DFT results

At the DFT (PBEsol) level, a Ti dopant on an Y site (site 1 of 3) in Y6NiI10 in P-1, triclinic (1 in 12) shows a calculated occupied-unoccupied gap of 0.111 eV. According to optPBE-vdW, a P dopant on an O site (3-fold site) in MgNi4O8 in R-3m, rhombohedral (1 in 16) (remark: not the ground state; doubtful: the moment doesn't fit the electron count, so bands are partly filled on this k-mesh) has a calculated occupied-unoccupied gap of 0.000 eV. According to DFT (PBEsol), a S dopant on an As site in CsKAs2P in Fmmm, orthorhombic (1 in 12) (remark: doubtful: the moment doesn't fit the electron count, so bands are partly filled on this k-mesh) has a calculated occupied-unoccupied gap of 0.000 eV. At the DFT-LDA level, an Y dopant on an Ag site in stannite-type silver zinc tin sulfide (1 in 8) shows a calculated occupied-unoccupied gap of 0.000 eV. According to DFT-LDA, a neutral S interstitial in Cu2CdGeS2Te2 in Fmm2, orthorhombic (32-atom cell) has a calculated occupied-unoccupied gap of 0.064 eV. At the SOGGA level, Ni substituting for Al in Nb3Al2C in P4132 (1 in 8) shows a calculated occupied-unoccupied gap of 0.000 eV. At the r2SCAN meta-GGA level, a Se dopant on a P site (site 2 of 3) in In3Ga4P3As4 in Cm, monoclinic (1 in 9) shows a calculated occupied-unoccupied gap of 0.000 eV. At the HSE06 hybrid DFT level, a neutral Te-on-Sn antisite defect (site 1 of 2) in PbSn3Te4 in Cmmm, orthorhombic (32-atom cell) shows a calculated occupied-unoccupied gap of 0.000 eV. At the r2SCAN meta-GGA level, a Mo dopant on a Cd site in stannite-type Cu2CdGeTe4 (1 in 5) (remark: doubtful: the moment doesn't fit the electron count, so bands are partly filled on this k-mesh) shows a calculated occupied-unoccupied gap of 0.000 eV. At the BLYP level, Sn substituting for Sb in Ga4GeSb2Se in I-42m (1 in 10) shows a calculated occupied-unoccupied gap of 0.000 eV. At the HSE06 hybrid DFT level, V substituting for Cd in CdHg2SeTe2 in I-4m2 (1 in 5) shows a calculated occupied-unoccupied gap of 0.077 eV, a total spin moment ms of the cell of 2.999 Bohr magnetons and a highest spin moment of any atom of 2.678 Bohr magnetons. According to HSE06 hybrid DFT, Mg substituting for Ge (4-fold site) in titanite-type CaGe2O5 in C2/c (12.5% Mg) has a calculated occupied-unoccupied gap of 2.317 eV, a total spin moment ms of the cell of 2 Bohr magnetons and a highest spin moment of any atom of 0.584 Bohr magnetons. At the HISS level, In7NAs6 in R3m, rhombohedral shows a calculated occupied-unoccupied gap of 0.032 eV. At the LAK level, a neutral Al-on-Sb antisite defect (site 2 of 2) in Al7As4Sb3 in Imm2, orthorhombic (28-atom cell) shows a calculated occupied-unoccupied gap of 0.000 eV. According to optB86b-vdW, a neutral Te vacancy in ZrPtS3Te in P3m1, trigonal (24-atom cell) has a calculated occupied-unoccupied gap of 0.000 eV. According to vdW-DF3-opt1, a Sb dopant on a S site (site 5 of 8) in ordered SnW0.5Mo0.5S4 in P3m1, trigonal (1 in 32) has a calculated occupied-unoccupied gap of 0.000 eV. At the r2SCAN meta-GGA level, a Ge dopant on a Sn site in Nb4SnSe8 in F-43m, cubic (1 in 4) shows a calculated occupied-unoccupied gap of 0.000 eV. According to HSE06 hybrid DFT, a neutral P vacancy (site 1 of 3) in Al7P3As3Sb in Imm2, orthorhombic (28-atom cell) has a calculated occupied-unoccupied gap of 0.000 eV. At the DD-RSH-CAM level, a Ge dopant on a N site in AgCNS in Pnnm, orthorhombic (1 in 8) shows a calculated occupied-unoccupied gap of 2.326 eV, a total spin moment ms of the cell of 1 Bohr magnetons and a highest spin moment of any atom of 0.214 Bohr magnetons. According to DFT-LDA, In3Ga3N2As4 in Cm has a calculated occupied-unoccupied gap of 0.000 eV. According to B3LYP, a Sb dopant on a Se site (site 1 of 3) in MgCu2SiSe4 in Pmn2_1, orthorhombic (1 in 16) has a calculated occupied-unoccupied gap of 0.940 eV, a total spin moment ms of the cell of 1 Bohr magnetons and a highest spin moment of any atom of 0.222 Bohr magnetons. According to HSE06 hybrid DFT, Ga substituting for Pb (next to 2 Se and 4 Te) in Pb3CdSeTe3 in Amm2 (1 in 12) has a calculated occupied-unoccupied gap of 0.000 eV. At the HSE06 hybrid DFT level, a Nb dopant on a Pd site in pyrite-type palladium diselenide (1 in 8) shows a calculated occupied-unoccupied gap of 0.000 eV. According to MN12-SX, AuTlBr4 in C2/m has a calculated occupied-unoccupied gap of 1.769 eV. According to HSE06 hybrid DFT, As substituting for Sn in rock-salt SnSe in Fm-3m (1 in 16) has a calculated occupied-unoccupied gap of 0.000 eV and a calculated largest spacing between adjacent energy levels near the Fermi level of 0.240 eV. As measured, undoped SnSe (Pnma) has a band gap of 0.9 eV (approximate). At the HSE06 hybrid DFT level, a P dopant on a Si site in HfSiC2 in P-4m2, tetragonal (1 in 8) shows a calculated occupied-unoccupied gap of 0.000 eV. At the GAM level, a Bi dopant on a S site (site 2 of 6) in Hg2Zn5S6Te in R3m, rhombohedral (1 in 18) (remark: doubtful: the moment doesn't fit the electron count, so bands are partly filled on this k-mesh) shows a calculated occupied-unoccupied gap of 0.000 eV. At the PBEsol+D3 level, an Al dopant on a Hg site (site 1 of 3) in ordered Cd0.625Hg0.375Te in Cm, monoclinic (1 in 6) shows a calculated occupied-unoccupied gap of 0.000 eV. According to HSE12, a neutral C-on-N antisite defect in a sheet of CuC4N2H4Cl2 (26-atom cell) has a calculated occupied-unoccupied gap of 2.912 eV, a total spin moment ms of the cell of 1 Bohr magnetons and a highest spin moment of any atom of 0.716 Bohr magnetons. At the vdW-DF-cx level, a neutral Pt vacancy in ordered PtS0.5Se0.5 in P-4m2, tetragonal (32-atom cell) shows a calculated occupied-unoccupied gap of 0.029 eV. At the CAM-B3LYP level, As substituting for Se in Ba3SeF3 in R-3 (1 in 4) shows a calculated occupied-unoccupied gap of 2.501 eV, a total spin moment ms of the cell of 1 Bohr magnetons and a highest spin moment of any atom of 0.014 Bohr magnetons. At the DD-r²SCANH level, a Hf dopant on a La site in Cs2LaLuS4 in P-3m1, trigonal (1 in 4) shows a calculated occupied-unoccupied gap of 0.000 eV.